compound & space group & system & theory & remark & result \\
\hline
orthorhombic TiCu$_5$Ag$_3$ & No. 44 & - & r2SCAN & - & average DOS within approximately ±0.4 eV of the Fermi level 0.638 states/eV per atom \\
tetragonal SrLa$_2$Sn$_2$ & No. 127 & - & HSEsol & - & average DOS within approximately ±0.4 eV of the Fermi level 0.528 states/eV per atom \\
Hf2VCN2 & P3m1 & (11-20) surface, 6.3 Å film & MACE-MPA-0 (machine-learned potential) & - & γ$_{surf}$ 2.35 J/m2 \\
Fe$_3$Ir & - & (100) film, film thickness ca. 8 Å, {0001} surface in the underlying hexagonal setting, Ru substitution at the outermost Fe positions & HSE06 & doubtful & electron work function 5.20 eV \\